We ran rev-vdW-DF2 on HfTa2Cu (space group P4/mmm) and found that its density of states within about 0.4 eV of the Fermi level is 0.978 states/eV per atom.
We ran HSE06 on Ti₃O (space group No. 167) (fixed Zr₃O cell) and found that its density of states within about 0.2 eV of the Fermi level is 0.428 states/eV per atom.
When CaMgLa₂ (space group No. 25) is calculated with r²SCAN, the density of states within about 0.2 eV of the Fermi level is 1.184 states/eV per atom, the mean Fermi velocity is 3.022 10⁵ m/s, the Drude plasma energy (mean over directions) is 3.561 eV and the resistivity times mean free path, ρλ (mean over directions) is 15.38 10⁻¹⁶ Ω m².
When BaTiN₂ (space group No. 122) is calculated with PBEsol, the electron effective mass is 1.43 m_e.
We ran OFR2 on Y₂Au₂S₃O (space group No. 6) (remark: doubtful: it includes the strain energy of another functional's geometry) and found that its energy of mixing from YAuO2 and YAuS2 in the R-3m structure is 66.15 meV/atom.
When CSi11 (space group P3m1) is calculated with r²SCAN, the volume is 18.5 Å³/atom.
We ran r²SCAN on LiNbO3-type MgSiO₃ (at 3 GPa) and found that its lattice constant a is 4.808 Å, its lattice constant c is 12.37 Å, its density is 4.039 g/cm³, its mean distance to the nearest neighbour is 1.798 Å, its shortest distance from Si to its first shell of neighbours is 1.752 Å and its longest distance from Si to its first shell of neighbours is 1.849 Å. Experimentally, MgSiO3 (orthopyroxene, Pbca) at ambient pressure has a density of 3.198 g/cm³.
We ran HSE06 on BeCdSn₂SbAs₃ (space group No. 8) (remark: doubtful: the gap is so narrow that the bands may be crossed or inverted) and found that its calculated band gap is 0.13 eV.
We ran PET-OMAD-S (machine-learned potential) on BeAg2GeTe3Se (space group P1) (+3% biaxial strain in the (001) plane, other dimensions held) (remark: without LO-TO splitting) and found that its highest zone-center phonon is 426 cm-1.
When ordered Cd₀.₅Zn₀.₅S₀.₆₂₅Se₀.₃₇₅ (space group No. 160) is calculated with PBEsol, the volume is 23.1 Å³/atom.
We ran DD-RSH-CAM+SOC on YInSiGeO₇ (space group No. 1) and found that its calculated band gap is 7.15 eV.
We ran PET-MAD-S 1.6 (machine-learned potential) on InGa₂AsSb₂ (space group No. 8) and found that its formation energy is -0.27 eV/atom.